Relaxed structures from a DFT study of Mo at the coincidence interface of Ir(111) with Si-terminated 3C-SiC(111)

They can include metastable forms and reference structures, such as a clean host or a free molecule. Learned potentials proposed many of the starting structures, and made any amorphous part.

A periodic cell (C36Ir71MoSi36), relaxed in r2SCAN with the first 30 atoms held:
144
Lattice="8.1561 4.7089 0 -8.1561 4.7089 0 0 0 23.4848" pbc="T T T"
Si -2.705 1.571 20.454
Si -0.006 3.128 20.454
Si -2.704 4.687 20.454
Si 2.733 4.686 20.454
Si -5.423 6.28 20.454
Si 0.014 6.28 20.454
Si -2.725 7.837 20.454
Si 2.712 7.837 20.454
Si 0.015 9.395 20.454
C -1.805 3.129 20.968
C 3.632 3.129 20.968
C 0.914 7.838 20.968
C 0.914 1.559 21.086
C -4.524 4.698 21.055
C 0.914 4.698 21.055
C 6.351 4.698 21.055
C -1.805 6.268 21.086
C 3.632 6.268 21.086
Ir -0.452 0.756 23.014
Ir -4.537 3.143 23.014
Ir 0.901 3.143 23.014
Ir -5.864 5.487 23.014
Ir -3.17 5.465 23.014
Ir -0.427 5.487 23.014
Ir 2.267 5.465 23.014
Ir 5.011 5.487 23.014
Ir -1.818 7.852 23.014
Ir -1.805 3.129 23.057
Ir 3.632 3.129 23.057
Ir 0.914 7.838 23.057
Ir -3.172 2.336 1.744
Ir -0.436 2.342 1.745
Ir 2.263 2.336 1.743
Ir -7.249 4.709 1.746
Ir -4.525 4.697 1.677
Ir 0.91 4.698 1.676
Ir 3.625 4.708 1.746
Ir 6.348 4.698 1.68
Ir -3.153 7.049 1.746
Ir -0.454 7.043 1.745
Ir 2.284 7.051 1.748
Ir -1.813 4.709 1.751
Ir -1.804 1.542 3.921
Ir -5.879 3.917 3.943
Ir -3.168 3.914 3.945
Ir -0.447 3.916 3.943
Ir 2.266 3.913 3.943
Ir 4.991 3.911 3.941
Ir -4.533 6.268 3.922
Ir 0.922 6.267 3.923
Ir -0.451 8.618 3.941
Ir 0.911 1.558 3.972
Ir -1.809 6.264 3.975
Ir 3.634 6.267 3.971
Ir -0.457 0.78 6.162
Ir -4.515 3.127 6.166
Ir -1.804 3.135 6.202
Ir 0.923 3.129 6.167
Ir 3.632 3.125 6.205
Ir -5.886 5.475 6.164
Ir -3.155 5.479 6.188
Ir -0.458 5.466 6.177
Ir 2.265 5.492 6.161
Ir 4.993 5.472 6.164
Ir -1.794 7.841 6.164
Ir 0.915 7.836 6.202
Ir 2.264 2.339 8.389
Ir -3.165 2.36 8.39
Ir -0.45 2.358 8.394
Ir -7.242 4.709 8.388
Ir -4.512 4.698 8.375
Mo -1.821 4.712 8.437
Ir 0.893 4.699 8.373
Ir 3.63 4.708 8.387
Ir 6.349 4.701 8.376
Ir -3.151 7.03 8.387
Ir -0.462 7.039 8.382
Ir 2.275 7.043 8.385
Ir 0.916 1.55 10.597
Ir -1.858 1.56 10.609
Ir -5.866 3.858 10.602
Ir -3.153 3.946 10.612
Ir -0.398 3.866 10.599
Ir 2.302 3.949 10.601
Ir 5.022 3.87 10.606
Ir -1.806 6.246 10.589
Ir -4.572 6.264 10.607
Ir 0.856 6.263 10.604
Ir 3.626 6.257 10.586
Ir -0.423 8.671 10.601
Si -2.636 1.561 12.89
Si -5.467 3.199 12.886
Si -0.036 3.193 12.9
Si 5.407 3.206 12.889
Si -2.743 4.646 12.89
Si 2.683 4.635 12.884
Si -5.352 6.27 12.886
Si 0.085 6.271 12.889
Si -0.034 9.342 12.887
C 0.913 1.56 13.413
C -1.802 6.28 13.416
C 3.631 6.271 13.412
C -1.809 3.133 13.596
C 3.631 3.133 13.593
C -4.52 4.702 13.595
C 0.911 4.701 13.597
C 6.351 4.705 13.602
C 0.915 7.841 13.593
Si 0.914 1.561 15.394
Si 3.632 3.132 15.448
Si -1.804 6.274 15.393
Si 3.632 6.27 15.392
Si 0.914 7.841 15.449
Si -1.806 3.132 15.452
Si -4.522 4.701 15.452
Si 0.912 4.701 15.454
Si 6.351 4.702 15.456
C -3.621 3.122 16.049
C 1.817 3.122 16.048
C -6.341 4.707 16.048
C -0.906 4.708 16.049
C 4.532 4.707 16.049
C -3.608 6.273 16.048
C 1.828 6.273 16.048
C -0.9 7.833 16.05
C -0.889 1.565 16.05
Si -0.892 1.562 17.94
Si -3.62 3.124 17.939
Si 1.818 3.124 17.939
Si -6.34 4.705 17.939
Si -0.904 4.705 17.939
Si 4.534 4.705 17.939
Si -3.611 6.271 17.938
Si 1.826 6.271 17.939
Si -0.9 7.833 17.939
C -5.421 3.131 18.553
C 0.017 3.132 18.554
C -8.154 4.707 18.553
C -2.717 4.707 18.553
C 2.72 4.707 18.553
C -5.433 6.261 18.553
C 0.004 6.261 18.553
C 5.441 6.261 18.553
C -2.702 7.84 18.553

A periodic cell (C36Ir71MoSi36), relaxed in r2SCAN with the first 30 atoms held:
144
Lattice="8.1561 4.7089 0 -8.1561 4.7089 0 0 0 23.4848" pbc="T T T"
Si -2.705 1.571 20.454
Si -0.006 3.128 20.454
Si -2.704 4.687 20.454
Si 2.733 4.686 20.454
Si -5.423 6.28 20.454
Si 0.014 6.28 20.454
Si -2.725 7.837 20.454
Si 2.712 7.837 20.454
Si 0.015 9.395 20.454
C -1.805 3.129 20.968
C 3.632 3.129 20.968
C 0.914 7.838 20.968
C 0.914 1.559 21.086
C -4.524 4.698 21.055
C 0.914 4.698 21.055
C 6.351 4.698 21.055
C -1.805 6.268 21.086
C 3.632 6.268 21.086
Ir -0.452 0.756 23.014
Ir -4.537 3.143 23.014
Ir 0.901 3.143 23.014
Ir -5.864 5.487 23.014
Ir -3.17 5.465 23.014
Ir -0.427 5.487 23.014
Ir 2.267 5.465 23.014
Ir 5.011 5.487 23.014
Ir -1.818 7.852 23.014
Ir -1.805 3.129 23.057
Ir 3.632 3.129 23.057
Ir 0.914 7.838 23.057
Ir -3.17 2.335 1.744
Ir -0.433 2.341 1.748
Ir 2.265 2.334 1.747
Ir -7.249 4.712 1.748
Ir -4.521 4.695 1.685
Ir -1.811 4.71 1.745
Ir 0.912 4.702 1.685
Ir 3.626 4.71 1.744
Ir 6.345 4.695 1.685
Ir -0.452 7.045 1.745
Ir -3.154 7.05 1.746
Ir 2.284 7.051 1.745
Ir -1.8 1.558 3.94
Ir -5.883 3.919 3.938
Ir -3.17 3.915 3.942
Ir -0.442 3.915 3.937
Ir 2.269 3.911 3.939
Ir 4.996 3.919 3.941
Ir -4.525 6.266 3.938
Ir 0.916 6.263 3.942
Ir -0.447 8.626 3.938
Ir 0.914 1.56 3.983
Ir -1.805 6.268 3.97
Ir 3.632 6.269 3.967
Ir -0.449 0.784 6.179
Ir -4.519 3.133 6.164
Ir -1.818 3.138 6.174
Ir 0.925 3.128 6.179
Ir 3.646 3.138 6.175
Ir -5.887 5.477 6.179
Ir -3.174 5.497 6.166
Ir -0.449 5.47 6.165
Ir 2.269 5.486 6.165
Ir 4.995 5.48 6.165
Ir -1.788 7.841 6.165
Ir 0.915 7.823 6.175
Ir -3.166 2.348 8.388
Ir -0.422 2.33 8.435
Ir 2.25 2.334 8.436
Ir -7.237 4.727 8.434
Ir -4.518 4.698 8.378
Ir -1.795 4.701 8.392
Ir 0.916 4.705 8.378
Ir 3.64 4.702 8.387
Ir 6.35 4.699 8.378
Ir -3.166 7.048 8.394
Ir 2.275 7.049 8.387
Ir -0.447 7.061 8.394
Ir -1.86 1.551 10.599
Mo 0.914 1.56 10.648
Ir -5.843 3.87 10.597
Ir -0.408 3.872 10.595
Ir 5.018 3.871 10.604
Ir -3.136 3.96 10.604
Ir 2.294 3.971 10.598
Ir -4.577 6.258 10.597
Ir -1.804 6.271 10.597
Ir 0.865 6.27 10.605
Ir 3.634 6.269 10.6
Ir -0.422 8.676 10.596
Si -2.634 1.557 12.885
Si -5.465 3.197 12.885
Si -0.041 3.22 12.883
Si 5.409 3.196 12.885
Si -2.75 4.634 12.886
Si 2.686 4.634 12.886
Si -5.326 6.266 12.883
Si 0.085 6.267 12.885
Si -0.045 9.321 12.883
C 0.915 1.56 13.341
C -1.804 6.269 13.414
C 3.633 6.269 13.417
C -1.806 3.13 13.593
C 3.635 3.131 13.593
C -4.52 4.697 13.601
C 0.914 4.702 13.601
C 6.349 4.697 13.601
C 0.915 7.836 13.593
Si 0.914 1.56 15.37
Si -1.806 3.131 15.447
Si 3.635 3.129 15.447
Si -1.804 6.268 15.393
Si 3.633 6.268 15.393
Si 0.913 7.836 15.447
Si -4.521 4.699 15.454
Si 0.913 4.701 15.454
Si 6.35 4.696 15.453
C -0.886 1.562 16.037
C -3.619 3.12 16.05
C 1.817 3.117 16.037
C -6.344 4.708 16.037
C -0.905 4.705 16.049
C 4.532 4.705 16.049
C -3.608 6.271 16.049
C 1.829 6.271 16.049
C -0.901 7.829 16.049
Si -0.889 1.561 17.934
Si -3.619 3.123 17.939
Si 1.817 3.12 17.934
Si -6.342 4.706 17.934
Si -0.903 4.704 17.939
Si 4.534 4.703 17.938
Si -3.61 6.27 17.939
Si 1.826 6.27 17.938
Si -0.901 7.831 17.939
C -5.421 3.132 18.55
C 0.017 3.13 18.551
C -2.717 4.706 18.553
C 2.719 4.704 18.55
C -5.434 6.259 18.551
C 0.004 6.26 18.553
C 5.443 6.26 18.55
C -2.702 7.839 18.553
C 0.002 9.415 18.551

A periodic cell (C36Ir71MoSi36), relaxed in r2SCAN with the first 30 atoms held:
144
Lattice="8.1561 4.7089 0 -8.1561 4.7089 0 0 0 23.4848" pbc="T T T"
Si -2.705 1.571 20.454
Si -0.006 3.128 20.454
Si -2.704 4.687 20.454
Si 2.733 4.686 20.454
Si -5.423 6.28 20.454
Si 0.014 6.28 20.454
Si -2.725 7.837 20.454
Si 2.712 7.837 20.454
Si 0.015 9.395 20.454
C -1.805 3.129 20.968
C 3.632 3.129 20.968
C 0.914 7.838 20.968
C 0.914 1.559 21.086
C -4.524 4.698 21.055
C 0.914 4.698 21.055
C 6.351 4.698 21.055
C -1.805 6.268 21.086
C 3.632 6.268 21.086
Ir -0.452 0.756 23.014
Ir -4.537 3.143 23.014
Ir 0.901 3.143 23.014
Ir -5.864 5.487 23.014
Ir -3.17 5.465 23.014
Ir -0.427 5.487 23.014
Ir 2.267 5.465 23.014
Ir 5.011 5.487 23.014
Ir -1.818 7.852 23.014
Ir -1.805 3.129 23.057
Ir 3.632 3.129 23.057
Ir 0.914 7.838 23.057
Ir -3.169 2.336 1.746
Ir -0.434 2.344 1.745
Ir 2.267 2.337 1.744
Ir -7.249 4.708 1.747
Ir -4.526 4.697 1.677
Ir -1.81 4.709 1.745
Ir 0.912 4.697 1.683
Ir 3.624 4.709 1.744
Ir 6.349 4.697 1.677
Ir -0.45 7.042 1.744
Ir 2.282 7.049 1.745
Ir -3.155 7.051 1.747
Ir -1.799 1.557 3.942
Ir -5.88 3.914 3.94
Ir -3.165 3.917 3.942
Ir -0.442 3.918 3.945
Ir 2.268 3.915 3.946
Ir 4.992 3.92 3.94
Ir -4.525 6.266 3.942
Ir 0.916 6.264 3.947
Ir -0.45 8.619 3.942
Ir 0.914 1.55 3.953
Ir -1.813 6.273 3.953
Ir 3.64 6.273 3.953
Ir -0.448 0.783 6.16
Ir -4.51 3.129 6.161
Ir -1.804 3.131 6.205
Ir 0.925 3.143 6.182
Ir 3.635 3.129 6.204
Ir -5.886 5.476 6.162
Ir -3.168 5.494 6.162
Ir -0.436 5.471 6.183
Ir 2.258 5.485 6.183
Ir 4.99 5.479 6.16
Ir -1.794 7.838 6.16
Ir 0.917 7.84 6.204
Ir -3.174 2.343 8.386
Ir -0.43 2.352 8.384
Ir 2.256 2.364 8.389
Ir -7.235 4.711 8.385
Ir -4.521 4.7 8.373
Ir -1.776 4.709 8.388
Ir 3.624 4.706 8.384
Ir 6.354 4.701 8.369
Ir -3.153 7.046 8.385
Ir -0.443 7.041 8.385
Ir 2.269 7.029 8.389
Mo 0.916 4.7 8.451
Ir -1.864 1.553 10.6
Ir 0.916 1.569 10.591
Ir -5.856 3.879 10.6
Ir -0.441 3.869 10.613
Ir 2.314 3.941 10.614
Ir 5.031 3.866 10.599
Ir -3.144 3.955 10.6
Ir -4.566 6.264 10.601
Ir -1.795 6.263 10.591
Ir 0.875 6.29 10.615
Ir 3.625 6.264 10.59
Ir -0.421 8.681 10.599
Si -2.631 1.559 12.885
Si -5.465 3.197 12.883
Si -0.011 3.192 12.895
Si 5.405 3.199 12.885
Si -2.753 4.633 12.883
Si 2.681 4.651 12.896
Si -5.352 6.265 12.882
Si 0.072 6.253 12.895
Si -0.033 9.338 12.885
C 0.918 1.553 13.417
C -1.812 6.268 13.417
C 3.636 6.275 13.418
C -1.797 3.131 13.585
C 3.628 3.134 13.585
C -4.523 4.698 13.596
C 0.914 4.698 13.608
C 6.351 4.698 13.597
C 0.912 7.831 13.585
Si 0.915 1.556 15.394
Si -1.802 3.13 15.446
Si 3.63 3.131 15.446
Si -1.808 6.269 15.394
Si 3.635 6.271 15.394
Si 0.914 7.835 15.446
Si -4.523 4.698 15.451
Si 0.914 4.699 15.46
Si 6.351 4.698 15.452
C -0.889 1.562 16.047
C -3.617 3.122 16.047
C 1.818 3.119 16.049
C -6.342 4.702 16.047
C -0.906 4.706 16.05
C 4.532 4.705 16.047
C -3.611 6.272 16.047
C 1.83 6.271 16.05
C -0.901 7.829 16.047
Si -0.892 1.561 17.938
Si -3.618 3.123 17.938
Si 1.818 3.122 17.939
Si -6.341 4.702 17.938
Si -0.904 4.704 17.939
Si 4.534 4.703 17.938
Si -3.612 6.271 17.938
Si 1.827 6.27 17.939
Si -0.9 7.831 17.938
C -5.42 3.13 18.553
C 0.016 3.13 18.553
C -2.717 4.707 18.553
C 2.72 4.706 18.553
C -5.434 6.259 18.553
C 0.004 6.26 18.553
C 5.442 6.259 18.552
C -2.702 7.839 18.552
C 0.002 9.415 18.552

A periodic cell (C36Ir71MoSi36), relaxed in r2SCAN with the first 30 atoms held:
144
Lattice="8.1561 4.7089 0 -8.1561 4.7089 0 0 0 23.4848" pbc="T T T"
Si -2.705 1.571 20.454
Si -0.006 3.128 20.454
Si -2.704 4.687 20.454
Si 2.733 4.686 20.454
Si -5.423 6.28 20.454
Si 0.014 6.28 20.454
Si -2.725 7.837 20.454
Si 2.712 7.837 20.454
Si 0.015 9.395 20.454
C -1.805 3.129 20.968
C 3.632 3.129 20.968
C 0.914 7.838 20.968
C 0.914 1.559 21.086
C -4.524 4.698 21.055
C 0.914 4.698 21.055
C 6.351 4.698 21.055
C -1.805 6.268 21.086
C 3.632 6.268 21.086
Ir -0.452 0.756 23.014
Ir -4.537 3.143 23.014
Ir 0.901 3.143 23.014
Ir -5.864 5.487 23.014
Ir -3.17 5.465 23.014
Ir -0.427 5.487 23.014
Ir 2.267 5.465 23.014
Ir 5.011 5.487 23.014
Ir -1.818 7.852 23.014
Ir -1.805 3.129 23.057
Ir 3.632 3.129 23.057
Ir 0.914 7.838 23.057
Ir -3.176 2.341 1.745
Ir -0.439 2.35 1.748
Ir 2.263 2.343 1.745
Ir -7.253 4.718 1.742
Ir -4.529 4.703 1.676
Ir -1.815 4.717 1.745
Ir 0.908 4.704 1.677
Ir 3.622 4.717 1.743
Ir 6.345 4.703 1.674
Ir -3.159 7.057 1.745
Ir -0.456 7.054 1.748
Ir 2.279 7.057 1.744
Ir -1.809 1.572 3.936
Ir -5.889 3.932 3.932
Ir -3.174 3.93 3.936
Ir -0.45 3.932 3.941
Ir 2.262 3.929 3.937
Ir 4.986 3.932 3.934
Ir -4.532 6.281 3.937
Ir 0.908 6.279 3.939
Ir -0.457 8.635 3.932
Ir 0.906 1.576 3.968
Ir -1.814 6.282 3.964
Ir 3.628 6.285 3.963
Ir -0.463 0.786 6.139
Ir -3.19 5.516 6.146
Ir 2.267 5.516 6.139
Ir -1.813 3.145 6.196
Ir -4.524 3.155 6.158
Ir 0.911 3.152 6.168
Ir 3.618 3.152 6.199
Ir -5.902 5.496 6.161
Ir -0.458 5.495 6.159
Ir 4.985 5.498 6.159
Ir -1.806 7.857 6.157
Ir 0.905 7.855 6.197
Ir -3.196 2.372 8.384
Ir -0.449 2.39 8.427
Ir 2.256 2.366 8.389
Ir -7.256 4.738 8.394
Ir -4.54 4.734 8.372
Ir -1.815 4.732 8.388
Ir 0.889 4.726 8.393
Ir 3.625 4.743 8.378
Ir 6.344 4.728 8.368
Ir -3.181 7.076 8.382
Ir -0.468 7.094 8.384
Ir 2.266 7.073 8.385
Mo -0.445 3.934 10.533
Ir -1.884 1.587 10.587
Ir 0.87 1.639 10.606
Ir -5.867 3.899 10.61
Ir 5.001 3.907 10.617
Ir -3.141 3.986 10.601
Ir 2.291 3.981 10.585
Ir -4.59 6.288 10.611
Ir -1.824 6.311 10.574
Ir 0.833 6.296 10.594
Ir 3.612 6.302 10.585
Ir -0.428 8.7 10.607
Si -2.623 1.53 12.883
Si 0.028 3.095 12.943
Si -5.453 3.173 12.885
Si 5.419 3.176 12.887
Si -2.73 4.611 12.891
Si 2.705 4.608 12.882
Si -5.334 6.231 12.901
Si 0.091 6.237 12.889
Si -0.012 9.309 12.9
C -1.793 6.246 13.423
C 3.645 6.244 13.416
C 0.951 1.494 13.474
C -1.779 3.098 13.588
C 3.644 3.104 13.595
C -4.501 4.667 13.604
C 0.927 4.661 13.59
C 6.366 4.676 13.601
C 0.929 7.803 13.596
Si 0.933 1.526 15.419
Si 3.643 6.249 15.391
Si -1.796 6.252 15.397
Si -1.788 3.109 15.452
Si 3.643 3.11 15.451
Si -4.509 4.676 15.459
Si 0.922 4.674 15.455
Si 6.362 4.68 15.456
Si 0.925 7.814 15.453
C -3.605 3.099 16.049
C -0.895 4.688 16.05
C 1.838 6.248 16.048
C -0.878 1.542 16.056
C 1.829 3.1 16.056
C -6.326 4.676 16.063
C 4.542 4.687 16.05
C -3.599 6.253 16.052
C -0.891 7.812 16.052
Si -0.887 1.549 17.943
Si -3.611 3.11 17.94
Si 1.825 3.112 17.943
Si -6.332 4.687 17.946
Si -0.897 4.692 17.94
Si 4.54 4.692 17.939
Si -3.605 6.259 17.941
Si 1.832 6.256 17.939
Si -0.895 7.821 17.941
C 0.022 3.121 18.555
C -2.712 4.696 18.554
C 2.726 4.696 18.555
C -5.428 6.248 18.556
C 0.009 6.249 18.554
C 5.447 6.249 18.556
C -2.697 7.829 18.554
C 2.743 7.825 18.556
C 0.008 9.404 18.556

A slab (C36Ir71MoSi36, net moment 8.7 μB), relaxed in r2SCAN with the first 30 atoms held:
144
Lattice="8.1561 4.7089 0 -8.1561 4.7089 0 0 0 34.1" pbc="T T F"
Si -2.704 1.57 14.015
Si -0.006 3.127 14.015
Si -2.704 4.686 14.015
Si 2.734 4.686 14.015
Si -5.423 6.279 14.015
Si 0.014 6.279 14.015
Si -2.725 7.836 14.015
Si 2.713 7.836 14.015
Si 0.015 9.395 14.015
C -1.805 3.128 14.529
C 3.633 3.128 14.529
C 0.914 7.837 14.529
C 0.914 1.558 14.646
C -4.523 4.697 14.616
C 0.914 4.697 14.616
C 6.351 4.697 14.616
C -1.805 6.267 14.646
C 3.633 6.267 14.646
Ir -0.451 0.755 16.574
Ir -4.536 3.142 16.574
Ir -1.805 3.128 16.617
Ir 0.901 3.142 16.574
Ir 3.633 3.128 16.617
Ir -5.864 5.487 16.574
Ir -3.17 5.464 16.574
Ir -0.426 5.486 16.574
Ir 2.267 5.464 16.574
Ir 5.011 5.486 16.574
Ir 0.914 7.837 16.617
Ir -1.818 7.851 16.574
Si 0.009 3.128 6.495
Si -2.711 4.698 6.495
Si 2.726 4.698 6.495
Si -5.43 6.267 6.495
Si 0.008 6.267 6.495
Si 5.445 6.267 6.495
Si -2.71 7.837 6.495
Si 2.727 7.837 6.495
Si 0.008 9.407 6.495
C 0.914 1.558 7.086
C -1.805 3.128 7.082
C 3.633 3.128 7.082
C -4.523 4.698 7.085
C 0.914 4.698 7.085
C 6.352 4.698 7.085
C -1.805 6.267 7.086
C 3.633 6.267 7.086
C 0.914 7.837 7.082
Si 0.914 1.558 8.993
Si -1.805 3.128 8.989
Si 3.633 3.128 8.989
Si -4.523 4.698 8.992
Si 0.914 4.698 8.993
Si 6.352 4.698 8.993
Si -1.804 6.267 8.993
Si 3.633 6.267 8.993
Si 0.914 7.837 8.989
C -0.9 1.561 9.597
C -3.614 3.128 9.597
C 1.823 3.128 9.597
C -6.337 4.695 9.597
C -0.899 4.695 9.597
C 4.538 4.695 9.597
C -3.619 6.269 9.597
C 1.819 6.27 9.597
C -0.896 7.837 9.597
Si -0.899 1.56 11.499
Si -3.615 3.128 11.499
Si 1.823 3.128 11.499
Si -6.336 4.696 11.499
Si -0.899 4.696 11.499
Si 4.538 4.696 11.499
Si -3.618 6.269 11.499
Si 1.819 6.269 11.499
Si -0.896 7.837 11.499
C 0.018 3.127 12.104
C -8.152 4.707 12.104
C -2.715 4.707 12.104
C 2.723 4.707 12.104
C -5.436 6.259 12.104
C 0.002 6.259 12.104
C 5.439 6.259 12.104
C -2.701 7.836 12.104
C 2.737 7.836 12.104
Ir -4.526 4.697 18.723
Ir 0.91 4.697 18.724
Ir 6.348 4.699 18.727
Ir -3.176 2.336 18.788
Ir -0.434 2.341 18.79
Ir 2.263 2.334 18.792
Ir -7.249 4.71 18.792
Ir -1.812 4.71 18.795
Ir 3.626 4.711 18.792
Ir -3.152 7.047 18.79
Ir -0.457 7.043 18.788
Ir 2.284 7.048 18.794
Ir -1.806 1.544 20.965
Ir 0.912 1.56 21.022
Ir -5.88 3.914 20.987
Ir -3.163 3.915 20.989
Ir -0.446 3.915 20.988
Ir 2.27 3.913 20.988
Ir 4.994 3.912 20.987
Ir -4.534 6.271 20.968
Ir -1.806 6.266 21.022
Ir 0.921 6.271 20.969
Ir 3.634 6.269 21.022
Ir -0.447 8.621 20.987
Ir -0.449 0.777 23.227
Ir -4.52 3.131 23.226
Ir -1.805 3.141 23.236
Ir 0.913 3.132 23.226
Ir 3.632 3.128 23.231
Ir -5.883 5.482 23.227
Ir -3.157 5.48 23.229
Ir -0.457 5.478 23.231
Ir 2.271 5.485 23.228
Ir 4.992 5.483 23.227
Ir -1.803 7.837 23.225
Ir 0.914 7.837 23.231
Ir 2.273 2.345 25.427
Ir -3.151 2.365 25.435
Ir -0.458 2.367 25.436
Ir -7.244 4.7 25.424
Ir -4.498 4.701 25.429
Ir 0.89 4.699 25.43
Ir 3.633 4.698 25.425
Ir 6.352 4.699 25.423
Ir -3.152 7.031 25.435
Ir -0.458 7.033 25.434
Ir 2.273 7.054 25.43
Mo -1.804 4.696 25.502
Ir 0.924 1.549 27.593
Ir -1.807 1.56 27.607
Ir -5.895 3.912 27.593
Ir -3.149 3.924 27.617
Ir -0.46 3.926 27.617
Ir 2.287 3.912 27.593
Ir 4.988 3.929 27.592
Ir -4.525 6.268 27.607
Ir -1.804 6.253 27.619
Ir 0.911 6.267 27.607
Ir 3.623 6.26 27.594
Ir -0.443 8.639 27.593

A slab (C36Ir72MoSi36, net moment 2.6 μB), relaxed in r2SCAN with the first 30 atoms held:
145
Lattice="8.1561 4.7089 0 -8.1561 4.7089 0 0 0 34.1" pbc="T T F"
Si -2.704 1.57 14.015
Si -0.006 3.127 14.015
Si -2.704 4.686 14.015
Si 2.734 4.686 14.015
Si -5.423 6.279 14.015
Si 0.014 6.279 14.015
Si -2.725 7.836 14.015
Si 2.713 7.836 14.015
Si 0.015 9.395 14.015
C -1.805 3.128 14.529
C 3.633 3.128 14.529
C 0.914 7.837 14.529
C 0.914 1.558 14.646
C -4.523 4.697 14.616
C 0.914 4.697 14.616
C 6.351 4.697 14.616
C -1.805 6.267 14.646
C 3.633 6.267 14.646
Ir -0.451 0.755 16.574
Ir -4.536 3.142 16.574
Ir -1.805 3.128 16.617
Ir 0.901 3.142 16.574
Ir 3.633 3.128 16.617
Ir -5.864 5.487 16.574
Ir -3.17 5.464 16.574
Ir -0.426 5.486 16.574
Ir 2.267 5.464 16.574
Ir 5.011 5.486 16.574
Ir 0.914 7.837 16.617
Ir -1.818 7.851 16.574
Mo -1.803 3.124 4.92
Si -0.007 0.014 6.472
Si -5.411 3.125 6.478
Si 0.01 3.12 6.496
Si -2.72 4.713 6.521
Si 2.727 4.697 6.497
Si 0.001 6.25 6.478
Si -5.431 6.274 6.499
Si 5.45 6.261 6.496
Si -2.716 7.841 6.499
C 0.912 7.841 7.036
C 0.919 1.563 7.088
C -1.814 3.142 7.145
C 3.632 3.129 7.084
C -4.529 4.705 7.082
C 0.918 4.69 7.081
C 6.345 4.695 7.088
C -1.808 6.276 7.083
C 3.636 6.26 7.082
Si 0.915 1.56 8.997
Si -1.805 3.129 9.003
Si 3.632 3.129 8.994
Si -4.524 4.698 8.995
Si 0.915 4.696 8.993
Si 6.35 4.697 8.996
Si -1.805 6.268 8.996
Si 3.633 6.266 8.994
Si 0.913 7.839 8.966
C -0.9 1.56 9.6
C -3.616 3.128 9.598
C 1.823 3.129 9.598
C -6.338 4.693 9.588
C -0.898 4.696 9.598
C 4.537 4.696 9.598
C -3.619 6.269 9.596
C 1.817 6.272 9.585
C -0.894 7.837 9.588
Si -0.899 1.559 11.502
Si -3.617 3.128 11.502
Si 1.821 3.129 11.502
Si -6.338 4.694 11.497
Si -0.898 4.697 11.502
Si 4.538 4.697 11.502
Si -3.618 6.268 11.501
Si 1.818 6.271 11.495
Si -0.894 7.837 11.497
C 0.017 3.127 12.103
C -8.152 4.706 12.101
C -2.715 4.707 12.102
C 2.721 4.709 12.101
C -5.436 6.258 12.1
C 0.002 6.26 12.101
C 5.439 6.259 12.103
C -2.7 7.836 12.1
C 2.735 7.835 12.101
Ir -4.527 4.696 18.726
Ir 0.911 4.696 18.726
Ir 6.348 4.696 18.726
Ir -3.174 2.333 18.791
Ir -0.434 2.338 18.792
Ir 2.263 2.333 18.791
Ir -7.249 4.71 18.792
Ir -1.811 4.71 18.792
Ir 3.626 4.71 18.792
Ir -3.153 7.047 18.792
Ir -0.455 7.042 18.791
Ir 2.284 7.047 18.792
Ir -1.805 1.557 20.984
Ir 0.914 1.558 21.019
Ir -5.88 3.913 20.984
Ir -3.165 3.913 20.985
Ir -0.443 3.913 20.984
Ir 2.272 3.913 20.985
Ir 4.994 3.913 20.984
Ir -4.524 6.266 20.984
Ir -1.805 6.266 21.019
Ir 0.914 6.266 20.984
Ir 3.633 6.266 21.019
Ir -0.446 8.622 20.985
Ir -0.447 0.774 23.223
Ir -4.521 3.128 23.223
Ir -1.804 3.128 23.226
Ir 0.916 3.128 23.223
Ir 3.633 3.127 23.226
Ir -5.883 5.48 23.223
Ir -3.166 5.483 23.223
Ir -0.445 5.48 23.223
Ir 2.271 5.483 23.223
Ir 4.992 5.48 23.223
Ir -1.802 7.837 23.223
Ir 0.914 7.836 23.226
Ir -3.163 2.343 25.433
Ir -0.445 2.343 25.433
Ir 2.274 2.343 25.433
Ir -7.242 4.697 25.433
Ir -4.523 4.697 25.428
Ir -1.804 4.697 25.433
Ir 0.914 4.697 25.428
Ir 3.633 4.697 25.433
Ir 6.352 4.697 25.428
Ir -3.164 7.052 25.433
Ir -0.444 7.052 25.433
Ir 2.274 7.052 25.433
Ir -1.805 1.557 27.603
Ir 0.915 1.558 27.603
Ir -5.88 3.912 27.602
Ir -3.163 3.913 27.602
Ir -0.443 3.912 27.602
Ir 2.274 3.913 27.602
Ir 4.994 3.912 27.602
Ir -4.523 6.266 27.603
Ir -1.804 6.267 27.603
Ir 0.914 6.266 27.603
Ir 3.634 6.267 27.603
Ir -0.445 8.622 27.602
